First-principles data

Co2InMn (Fm-3m, #225); MACE-MPA-0 (machine-learned potential); frequency of the lowest Γ-point optical mode (negative values denote imaginary frequencies): 188.2 1/cm